DFT-r2SCAN predicts that the perfect 60° dislocation in ZnS (F-43m) (Burgers vector 1/2⟨110⟩, line along ⟨110⟩, glide plane (111), core structure: glide set, with a 5/7 ring and a single period, dipole array with cores 19 Å apart) (remark: the same calculation in HSE06 missed its lab check) has a highest filled level above the bulk valence band (over both cores, with a bulk gap of 2.71 eV) of 1.32 eV and a lowest empty level above the bulk valence band (over both cores, with a bulk gap of 2.71 eV) of 1.93 eV.

r2SCAN+rVV10 predicts that SiMe2Cl2 adsorbed on bare Rh(111) (adsorbed as the whole molecule, 1.01 per square nanometre) (remark: this method missed its lab check; at best metastable, as a reacted form is lower in r2SCAN+rVV10) has an adsorption energy (negative if bound) of -0.88 eV.

PBEsol ΔSCF on r2SCAN+rVV10 geometries gives a C atom (in C6H20InN3; bonded to 3 H and N; 1.2 Å above the adsorbate-free surface's top heavy atom) of reacted In(NMe2)3 (turned into C6H20InN3 (with H2 from the slab, on O)) on low-cristobalite SiO₂ (101) facet terminated by single silanols at 4.9/nm² (adsorption density 0.61 nm⁻²) (remark: not checked against measurements; other products may be lower) a core-level C 1s binding-energy shift (relative to C bonded to 3 H and N in gaseous In(NMe2)3) of 0.07 eV.

r2SCAN+rVV10 predicts that the reaction O-H* + Ti(OiPr)4 → O-Ti(OiPr)3* + iPrOH (first ligand exchange) on amorphous Ta₂O₅ with 4.7×10¹⁴ OH/cm² (1.27 nm² surface cell) (remark: one patch of a glass that a learned potential made) has a Bader charge of the reacting H atom at the transition state of 0.64 e and a Bader charge of the reacting Ti atom at the transition state of 2.28 e.

rev-vdW-DF2 predicts that a 2-atom Ru cluster on bare rutile TiO2(110) (lowest form found, unreacted with the surface) (remark: the same calculation in r2SCAN+rVV10 missed its lab check; depends on the slab's thickness) has a binding energy per atom against isolated adatoms (positive if bound) of 1.30 eV, an energy to detach one atom as an isolated adatom of 2.59 eV, an energy per atom relative to the bulk metal of 3.11 eV and a binding energy per atom against free atoms (positive if bound) of 4.05 eV.

r2SCAN+rVV10 predicts that barium-doped tetragonal ZrO₂ (space group P42/nmc) with Ba on 3.12% of its cation sites and compensating vacancies on 1.56% of its O sites (stress-free, Zr₃₁BaO₆₃ SQS supercell, one configuration) (remark: the cell is held, and may deform if free) has an effective polar phonon frequency of 137 cm-1.

rev-vdW-DF2 gives Ti(CH3NCH2)(N(CH3)2)3 adsorbed on Si-terminated TiSi(210) (axes b < c < a) a shortest bond from adsorbate Ti to surface Si of 2.75 Å, a shortest bond from adsorbate Ti to surface Ti of 3.29 Å, a shortest bond from adsorbate C to surface Si of 2.17 Å, a shortest bond from adsorbate C to surface Ti of 2.41 Å, a shortest bond from adsorbate H to surface Ti of 2.04 Å and a shortest bond from adsorbate N to surface Ti of 2.11 Å.

ωB97X-D3(BJ) predicts that the transition state of the gas-phase reaction Hf(MeCp)2(CH3)2 + SiH3OH → Hf(OSiH3)(MeCp)2(CH3) + CH4 (singlet path; second reactant: a molecular model of a lone silanol, in its smallest model; surface modeled: silica) has a magnitude of the imaginary frequency of 398 cm-1, a Hf-H distance (additional bond between the two reactants) of 2.25 Å, a Hf-H Mayer bond order (additional bond between the two reactants) of 0.15 and a total Hirshfeld charge on the first reactant's atoms of 0.02 e.

binary-encounter-Bethe (BEB) theory on Hartree-Fock orbitals with an ωB97M-V threshold gives gaseous AsF4 (name: arsenic tetrafluoride) (remark: not checked against measurements) a total electron-impact ionization cross section at 12 eV of 0.0100 Å², a total electron-impact ionization cross section at 15 eV of 0.108 Å², a total electron-impact ionization cross section at 20 eV of 0.438 Å², a total electron-impact ionization cross section at 30 eV of 2.30 Å², a total electron-impact ionization cross section at 50 eV of 4.57 Å² and a total electron-impact ionization cross section at 70 eV of 5.62 Å².

rev-vdW-DF2//r2SCAN+rVV10 predicts that the fluorinated (110) face of rutile-phase SnO₂ carrying 4.7 terminal and 4.7 bridging fluorine atoms per square nanometer, after exchange of 0.8 oxygen atoms per square nanometer for 2 F apiece (1.29 nm² surface cell) (remark: a rebuilt layer, which a real surface needn't reach; sensitive to the slab's thickness) has a shift of the vacuum level from the unmodified surface (against the potential deep in the slab) of -0.28 eV.

ωB97M-V//ωB97X-D3(BJ) predicts that gaseous NiMe (name: methylnickel) has a ground-state spin multiplicity of 2.

r2SCAN+rVV10 predicts that Ge-substituted AlN in the rocksalt structure (cation-site occupancy: 18.8% Ge, 6.25% compensating vacancies) (stress-free, Al₃₆Ge₉N₄₈ SQS supercell, one configuration) has a mean Bader charge of Al of 2.54 e, a mean Bader charge of Ge of 2.19 e and a mean Bader charge of N of -2.32 e.

ωB97M-V//ωB97X-D3(BJ) predicts that Cl⁻ formation from gaseous SiCl₂I₂ by electron-induced ion-pair dissociation, leaving SiClI₂⁺ (remark: not checked against measurements) has a thermochemical threshold energy at 0 K of 8.25 eV.

RPBE//rev-vdW-DF2 gives the reaction Al(CH3CH(CH2)CH3)2(Me-amd)* → Al(CH3CH(CH2)CH3)2* + Me-amd* on Al-terminated θ-CuAl2(001) (Me-amd: N,N'-dimethylacetamidinate) (remark: the path may rise further; only an estimate, as no saddle converged) an energy of the transition state relative to the gas-phase reactant of 1.16 eV.

HSE06 ΔSCF on r2SCAN geometries predicts that a Zn-on-Al substitution adjacent to a H interstitial in aluminium nitride (charge 0, atom: N with 1 H at 1.02 Å and 3 Al at 1.89 Å, 1.0 Å from the defect) (remark: such values missed their lab check) has a core-level N 1s binding-energy shift (relative to the perfect crystal) of 1.10 eV.

DFT-r2SCAN predicts that near-interface oxygen vacancy in a-Al₂O₃/a-InGaZnO₄ (5.1 Å into the amorphous Al2O3 from interface 2, total charge 0, reaction: the O vacancy + H2 → 2 H on its cations) (remark: one path at one site in one model; not checked against measurements) has a forward barrier of 0.57 eV, a reverse barrier of 1.66 eV and a reaction energy (final less initial state) of -1.09 eV.

HSE06 + Boltzmann transport with a constant mean free path predicts that LaRu3B2 (P6/mmm) (r2SCAN structure) (remark: the same calculation in r2SCAN missed its lab check) has an ordinary weak-field Hall coefficient at 295 K (negative if electron-like) (field along a) of 0.928 ×10⁻¹⁰ m³/C, an ordinary weak-field Hall coefficient at 295 K (negative if electron-like) (field along c) of 0.913 ×10⁻¹⁰ m³/C and an ordinary weak-field Hall coefficient at 295 K (negative if electron-like) (averaged over directions) of 0.923 ×10⁻¹⁰ m³/C.

r2SCAN + T-matrix and Boltzmann transport predicts that a Te-on-P substitution in indium(III) phosphide (net charge +1 per defect, number density 1 x 10^20/cm^3, scattering by free charge carriers excluded) (remark: this method missed its lab check on dopants that give free carriers; the defect's scattering is probably a little low) has a reduction of the lattice thermal conductivity at 300 K of 60 % and an added thermal resistivity at 300 K of 24 m K/kW.

harmonic transition-state theory on RPBE//rev-vdW-DF2 gives the reaction MoO2Cl2* → MoOCl2* + O* on Mo(110) (remark: the saddle has no imaginary mode on a rigid slab; it probably has a faster way to split; further bonds break past the saddle) a log10 of the forward rate constant in s⁻¹ (200 °C) of 12.0, a log10 of the forward rate constant in s⁻¹ (300 °C) of 12.1, a log10 of the forward rate constant in s⁻¹ (400 °C) of 12.2, a log10 of the backward rate constant in s⁻¹ (300 °C, per site at unit coverages) of 7.2 and a log10 of the reaction probability per collision from the gas (300 °C) of 0.0.

ωB97M-V/SMD//B3LYP-D4 with 12 explicit outer waters plus a DLPNO-CCSD(T) correction found without them predicts that the ligand-exchange equilibrium [WOF₄(OH)]⁻ + HF ⇌ [WOF₅]⁻ + H₂O in water (remark: not checked against measurements, and ωB97M-V/SMD's mean absolute error on binding constants is 1.8 log units) has a log10 of the equilibrium constant at 25 °C of 0.1.

r2SCAN-D4//rev-vdW-DF2 gives solid Mo(C11H14)(CO)3 (C11H14 has SMILES CC1Cc2ccccc2C1C) (molecular crystal, space group P212121, 4 formula units per primitive cell, hypothetical packing copied from the Cr analogue) (remark: the same calculation in rev-vdW-DF2 missed its lab check on differences between like compounds) a static sublimation energy (no vibrations) of 112.1 kJ/mol, a sublimation enthalpy at 298 K (estimated as the static energy minus 2RT) of 107.1 kJ/mol and a D4 dispersion part of the static sublimation energy of 58.8 kJ/mol.

scalar-relativistic r2SCAN predicts that the B + Mg system (two neutral atoms in free space) (screened-to-unscreened ratio of the internuclear potential, for the lowest state found) (remark: not checked against measurements) has a screening function (0.3 Å apart) of 0.240, a screening function (0.35 Å apart) of 0.201, a screening function (0.4 Å apart) of 0.167, a screening function (0.45 Å apart) of 0.138, a screening function (0.5 Å apart) of 0.114 and a screening function (0.6 Å apart) of 0.0786.

PBEsol ΔSCF on r2SCAN+rVV10 geometries gives a surface Ru atom (bonded to H, 6 Al and 4 Ru; level with the adsorbate-free surface's top heavy atom; one of 2 alike) beside reacted SiH3Cl (split into SiH (on Ru), 2 × H (on Ru) and Cl (on Al and Ru)) on clean RuAl(110) (adsorption density 1.00 nm⁻²) (remark: its lab check passed, but had no case like this; other products may be lower) a core-level Ru 3d5/2 binding-energy shift (relative to the substrate's own line) of -0.06 eV.

B2GP-PLYP-D3(BJ)//ωB97X-D3(BJ) predicts that dissociative electron ionisation of an isolated RuF₃Cl molecule into RuF₂Cl⁺, atomic fluorine and 2 outgoing electrons (remark: not checked against measurements; a ground state's spin is unsure) has a thermochemical threshold energy at 0 K of 13.29 eV.